{"compound": "BaRu₂P₂", "space_group": "Fmmm", "method": "HSE06 hybrid DFT", "density of states N(E) averaged over approximately E_F ± 0.4 eV [states/eV per atom]": 0.240}
{"compound": "Ga2B2AsP3", "space_group": "Pm", "method": "HSE06 hybrid DFT", "calculated VBM–CBM gap [eV]": 1.07}
{"compound": "NiCu3Ag2", "space_group": "P-3m1", "system": "+1% uniaxial strain along [0001]", "method": "GGA-PBEsol", "lowest zone-centre optic mode frequency (negative when imaginary) [1/cm]": 48.06}
{"compound": "AlInSi₂S₆", "space_group": "Cm", "system": "uniaxial [100] strain of +2.4%", "method": "r2SCAN+D3(BJ)", "energy difference ΔE with respect to the unstrained lattice [meV/atom]": 1.451, "uniaxial normal stress (compression negative) [GPa]": 0.868}
{"compound": "AuCd₄", "space_group": "I4/mmm", "method": "r2SCAN+SOC", "density of states N(E) averaged over approximately E_F ± 0.2 eV [states/eV per atom]": 0.281}
{"compound": "Sn₂Te₂Se", "space_group": "C2/m", "method": "vdW-DF2", "calculated VBM–CBM gap [eV]": 0.00}
{"compound": "MnCuGa", "space_group": "P63/mmc", "method": "GGA-PBEsol", "remark": "without LO-TO splitting", "maximum zone-center phonon frequency (no LO-TO splitting) [1/cm]": 271}
{"compound": "MnCo₂Pb", "space_group": "Fm-3m", "method": "DFT-LDA", "magnetization M [Bohr magnetons per atom]": 1.26}
{"compound": "Ba₂AlBiO₆", "space_group": "Fm-3m", "method": "MACE-MPA-0 (machine-learned potential)", "G_H [GPa]": 68.08, "E_Hill [GPa]": 172.2, "C11 [GPa]": 186.5, "C12 [GPa]": 89.49, "C44 [GPa]": 85.43, "Voigt-Reuss-Hill Poisson ratio ν_VRH": 0.265}
{"compound": "AgRhSe₂", "space_group": "R3m", "method": "PET-MAD-S 1.6+D3(BJ) (machine-learned potential)", "bulk modulus B_0 [GPa]": 89}
{"compound": "Ba₂LaNbO₆", "space_group": "C2/m", "system": "[100] axis strained by +2%, remaining dimensions unchanged", "method": "r2SCAN meta-GGA", "energy difference ΔE with respect to the unstrained lattice [meV/atom]": 4.172, "uniaxial normal stress (compression negative) [GPa]": 3.999}
{"compound": "Na₂ClI", "space_group": "I-42d", "method": "r2SCAN meta-GGA", "remark": "doubtful", "hole effective mass m_h* harmonically averaged over directions [m₀]": 6.337}
{"compound": "V₄C₂AsSe", "space_group": "P-6m2", "system": "lattice fixed to that of Ti₄C₂AsSe", "method": "BEEF-vdW", "density of states N(E) averaged over approximately E_F ± 0.2 eV [states/eV per atom]": 0.891}
{"compound": "Ca₂Au₃Si", "space_group": "R-3m", "method": "r2SCAN meta-GGA", "cell volume per atom [Å3/atom]": 20.0}
{"compound": "CoNi₂Al", "space_group": "R-3m", "method": "GGA-PBEsol", "magnetization M [Bohr magnetons per atom]": 0.55}
{"compound": "TiO₂-II", "system": "uniaxial [010] strain of +2.4%", "method": "r2SCAN meta-GGA", "energy difference ΔE with respect to the unstrained lattice [meV/atom]": 3.895, "uniaxial normal stress (compression negative) [GPa]": 5.026}
{"compound": "Hf₂PbN", "space_group": "P6₃/mmc", "method": "HSE06 hybrid DFT", "density of states N(E) averaged over approximately E_F ± 0.2 eV [states/eV per atom]": 0.326}
{"compound": "K₂Na₃H₅", "space_group": "C2/m", "method": "r2SCAN meta-GGA", "remark": "without LO-TO splitting", "maximum zone-center phonon frequency (no LO-TO splitting) [1/cm]": 936}
{"compound": "TiCu₂Ir", "space_group": "P4mm", "system": "lattice fixed to that of TiCu₂Al", "method": "DFT-LDA", "density of states N(E) averaged over approximately E_F ± 0.2 eV [states/eV per atom]": 0.805, "average Fermi velocity [10⁵ m/s]": 2.928}
{"compound": "Li2SnGeTe4", "space_group": "Fmm2", "method": "optB88-vdW", "E_form [eV atom⁻¹]": -0.46}
{"compound": "GaAlN2", "space_group": "R-3m", "system": "at 3 GPa", "method": "r2SCAN meta-GGA", "remark": "without LO-TO splitting", "maximum zone-center phonon frequency (no LO-TO splitting) [1/cm]": 727}
{"compound": "SnZn₃Se₂Te₂", "space_group": "R3m", "method": "r2SCAN meta-GGA", "remark": "doubtful: it includes the strain energy of another functional's geometry", "E_form [eV atom⁻¹]": -0.40}
{"compound": "PtNi₂Zn", "space_group": "I-4m2", "method": "GGA-PBEsol", "lowest zone-centre optic mode frequency (negative when imaginary) [1/cm]": 136.0}
{"compound": "Li3HfZr2Se6", "space_group": "P-31m", "method": "AM05+SOC", "remark": "doubtful: it includes the strain energy of another functional's geometry", "E_form [eV atom⁻¹]": -1.34}